At the DFT-HSE06 level, the point defect O_i in NaCa2Si3O8(OH) in P-1 shows a transition level above valence band (+2/+1) of 0.29 eV, a transition level below conduction band (+2/+1) of 6.47 eV, a transition level above valence band (+1/0) of 1.10 eV, a transition level below conduction band (+1/0) of 5.66 eV, a transition level above valence band (0/-2) of 3.42 eV and a transition level below conduction band (0/-2) of 3.34 eV.

According to DFT-HSE06, the point defect Nd_Cd in ordered Cd0.25Zn0.75Te in P-43m (remark: 4f levels left out) has a transition level above valence band (+1/0) of 1.85 eV and a transition level below conduction band (+1/0) of 0.19 eV.

At the r²SCAN with HSE06 band edges level, the point defect Si_i in open-framework Si (Si24) shows a transition level above valence band (+1/0) of 0.44 eV, a transition level below conduction band (+1/0) of 0.60 eV, a transition level above valence band (0/-1) of 1.01 eV and a transition level below conduction band (0/-1) of 0.03 eV.

At the r²SCAN+rVV10 with HSE06 band edges level, the point defect As_i in K2GeAs2 in Ibam shows a transition level above valence band (0/-1) of 0.86 eV and a transition level below conduction band (0/-1) of 0.72 eV.